Simulation summary

r²SCAN predicts that MgSbF₆ (space group R3̄, No. 148) has a rms displacement at 298 K (Mg, c) of 0.092 Å, a rms displacement at 298 K (Mg, perpendicular to c) of 0.096 Å, a rms displacement at 298 K (Sb, c) of 0.084 Å, a rms displacement at 298 K (Sb, perpendicular to c) of 0.093 Å, a rms displacement at 298 K (F, c) of 0.141 Å and a rms displacement at 298 K (F, perpendicular to c) of 0.135 Å.
r²SCAN gives 1:2 ordered perovskite Ba₃ZnTa₂O₉ a rms displacement at 298 K (Ba, c) of 0.077 Å, a rms displacement at 298 K (Ba, perpendicular to c) of 0.077 Å, a rms displacement at 298 K (Zn, c) of 0.080 Å, a rms displacement at 298 K (Zn, perpendicular to c) of 0.079 Å, a rms displacement at 298 K (Ta, c) of 0.053 Å and a rms displacement at 298 K (Ta, perpendicular to c) of 0.056 Å.
r²SCAN gives Cu₃TaTeS₃ (space group R3m, No. 160) a rms displacement at 298 K (S, c) of 0.100 Å and a rms displacement at 298 K (S, perpendicular to c) of 0.097 Å.
r²SCAN+U predicts that Na₂CrH₂F₈ (space group C2/m, No. 12) has a rms displacement at 298 K (H, a) of 0.141 Å, a rms displacement at 298 K (H, b) of 0.185 Å, a rms displacement at 298 K (H, c) of 0.158 Å, a rms displacement at 298 K (F, a) of 0.121 Å, a rms displacement at 298 K (F, b) of 0.138 Å and a rms displacement at 298 K (F, c) of 0.131 Å.
r²SCAN gives Li₂CoGeS₄ (space group Pc, No. 7) a rms displacement at 298 K (Ge, a) of 0.095 Å, a rms displacement at 298 K (Ge, b) of 0.094 Å, a rms displacement at 298 K (Ge, c) of 0.096 Å, a rms displacement at 298 K (S, a) of 0.108 Å, a rms displacement at 298 K (S, b) of 0.112 Å and a rms displacement at 298 K (S, c) of 0.107 Å.
r²SCAN gives CsPd₂F₅ (space group Imma, No. 74) a rms displacement at 298 K (F, a) of 0.158 Å, a rms displacement at 298 K (F, b) of 0.139 Å and a rms displacement at 298 K (F, c) of 0.154 Å.
r²SCAN gives Ca₃AlN₃ (space group Cmce, No. 64) a rms displacement at 298 K (N, a) of 0.084 Å, a rms displacement at 298 K (N, b) of 0.091 Å and a rms displacement at 298 K (N, c) of 0.082 Å.
r²SCAN+U predicts that CaMg₆VO₈ (space group P4/mmm, No. 123) has a rms displacement at 298 K (Ca, c) of 0.062 Å, a rms displacement at 298 K (Ca, perpendicular to c) of 0.054 Å, a rms displacement at 298 K (Mg, c) of 0.065 Å, a rms displacement at 298 K (Mg, perpendicular to c) of 0.071 Å, a rms displacement at 298 K (V, c) of 0.058 Å and a rms displacement at 298 K (V, perpendicular to c) of 0.055 Å.